First-principles data

| compound | case | method | remark | result |
|---|---|---|---|---|
| reaction Ir(Me-amd)(CO)2* → Ir(Me-amd)(CO)* + CO* on Ir(111) precovered with 11.2 Al per nm² | 1.61 nm² cell, Me-amd: N,N'-dimethylacetamidinate | rev-vdW-DF2 | this method missed its lab check on clean surfaces' barriers; the barrier may be far too high, as the path may not begin at the reactant's lowest pose; the surface itself rearranges; the search may have missed a lower arrangement of the layer | E$_{TS}$ relative to the gas-phase reactant -2.29 eV |
| (Mg, V) co-doped layered hexagonal AlN with 8.33% Mg and 4.17% V on the cation sites, layers held flat | stress-free, one quasi-random Al42Mg4V2N48 cell | r2SCAN+rVV10 | - | Bader charge of Al (average) 2.53 e; Bader charge of Mg (average) 1.71 e; Bader charge of V (average) 2.02 e; Bader charge of N (average) -2.44 e |